Simulation summary

O2 adsorbed on bare Ni(100), coverage 1.04 per nm², reacted: split into 2 × O (on Ni), 1 O-O bond opened by RPBE (remark: the same calculation in r2SCAN+rVV10 missed its lab check; other products may be lower) -> reactive chemisorption energy, gas-phase reference (negative = exothermic) -4.58 eV
acetylacetone (enol) adsorbed on bare β-Si3N4(10-10), coverage 0.76 per nm², reacted: split into C5H7O2 (on Si) and H (on N), 1 O-H bond opened by rev-vdW-DF2//r2SCAN+rVV10 (remark: not checked against measurements; other products may be lower) -> reactive chemisorption energy, gas-phase reference (negative = exothermic) -5.45 eV
SiHMe3 adsorbed on bare GaN(10-10), coverage 1.01 per nm², reacted: split into SiC2H7 (on N) and CH3 (on Ga), 1 Si-C bond opened by r2SCAN+rVV10 (remark: not checked against measurements; other products may be lower) -> reactive chemisorption energy, gas-phase reference (negative = exothermic) -2.74 eV
ZnEt2 adsorbed on bare diamond(100), with symmetric dimers (2×1), coverage 0.99 per nm², reacted: split into ZnC2H5 (on C) and C2H5 (on C), 1 Zn-C bond opened by rev-vdW-DF2//r2SCAN+rVV10 (remark: the same calculation in r2SCAN+rVV10 missed its lab check; other products may be lower) -> reactive chemisorption energy, gas-phase reference (negative = exothermic) -3.96 eV
EtSH adsorbed on bare Nb(110), coverage 0.81 per nm², reacted: split into C2H5S (on Nb) and H (on Nb), 1 S-H bond opened by r2SCAN+rVV10 (remark: this method missed its lab check; other products may be lower) -> reactive chemisorption energy, gas-phase reference (negative = exothermic) -4.31 eV
O3 on Cl-functionalized α-cristobalite SiO2(101) (4.9 Cl per nm²), coverage 0.61 per nm², reacted: O3Cl (with Cl from the surface, on Si) by RPBE-D3//r2SCAN+rVV10 (remark: not checked against measurements; other products may be lower) -> reactive chemisorption energy, gas-phase reference (negative = exothermic) -0.12 eV
NH2 adsorbed on chlorinated α-Al2O3(0001), with 5.1 terminal Cl and 5.1 bridging OH per nm², coverage 0.73 per nm², reacted: NH3 (with H from the surface, unbound) by HSE06-D3//r2SCAN+rVV10 (remark: not checked against measurements; other products may be lower) -> reactive chemisorption energy, gas-phase reference (negative = exothermic) -1.49 eV
GaMe3 adsorbed on Pt(111), with a quarter layer of O in fcc hollows (2×2), coverage 0.94 per nm², reacted: split into GaCH3 (on O and Pt), CH3 (on O) and CH3 (on Pt), 2 Ga-C bonds opened by vdW-DF2 (remark: not checked against measurements; other products may be lower) -> reactive chemisorption energy, gas-phase reference (negative = exothermic) -2.81 eV
Zr(NMe2)4 adsorbed on Si0.5Ge0.5(100)-(2×1), with one Cl on each dimer atom, coverage 0.82 per nm², reacted: split into ZrC6H18N3Cl (with Cl from the surface, unbound) and C2H6N (on Si), 1 Zr-N bond opened by HSE06-D3//r2SCAN+rVV10 (remark: not checked against measurements; one random arrangement of the alloy; other products may be lower) -> reactive chemisorption energy, gas-phase reference (negative = exothermic) -1.73 eV
CF2 on AlN(10-10) with every surface Al bonded to one F and every surface N bonded to one H, coverage 1.08 per nm², reacted: CF3 (with F from the surface, on Al) by rev-vdW-DF2//r2SCAN+rVV10 (remark: not checked against measurements; other products may be lower) -> reactive chemisorption energy, gas-phase reference (negative = exothermic) -0.41 eV
F2 adsorbed on bare rutile SnO2(110), coverage 0.78 per nm², reacted: split into 2 × F (on Sn), 1 F-F bond opened by HSE06-D3//r2SCAN+rVV10 (remark: not checked against measurements; depends on the slab's thickness) -> reactive chemisorption energy, gas-phase reference (negative = exothermic) -4.16 eV
MeSH adsorbed on bare monoclinic HfO2(-111), coverage 0.76 per nm², reacted: split into CH3S (on Hf) and H (on O), 1 S-H bond opened by ωB97M-V//r2SCAN+rVV10 (remark: not checked against measurements; other products may be lower) -> reactive chemisorption energy, gas-phase reference (negative = exothermic) -1.70 eV
NF3 on clean In0.5Ga0.5As(110), coverage 0.69 per nm², reacted: split into NF2 (on As) and F (on Ga and In), 1 F-N bond opened by r2SCAN+rVV10 (remark: this method missed its lab check; the alloy is an ordered stand-in; other products may be lower) -> reactive chemisorption energy, gas-phase reference (negative = exothermic) -2.39 eV
MgCp2 adsorbed on bare rutile TiO2(110), coverage 0.87 per nm², reacted: split into MgC5H5 (on O) and C5H5 (on Ti), 5 Mg-C bonds opened by rev-vdW-DF2//r2SCAN+rVV10 (remark: not checked against measurements; depends on the slab's thickness; other products may be lower) -> reactive chemisorption energy, gas-phase reference (negative = exothermic) -1.66 eV
MoF6 on the wurtzite ZnO(10-10) facet, hydroxylated with 3.0 terminal and 3.0 bridging OH per nm² and carrying 3.0 H2O per nm², coverage 0.75 per nm², reacted: MoOF6 (with O from the surface, on Zn) by RPBE-D3//r2SCAN+rVV10 (remark: not checked against measurements; other products may be lower) -> reactive chemisorption energy, gas-phase reference (negative = exothermic) -1.55 eV
MeCpPtMe3/Al(111) (clean surface), coverage 0.91 per nm², reacted: split into PtC3H9 (on Al) and C6H7 (on Al), 5 Pt-C bonds opened by vdW-DF2 (remark: the same calculation in r2SCAN+rVV10 missed its lab check; other products may be lower) -> reactive chemisorption energy, gas-phase reference (negative = exothermic) -2.25 eV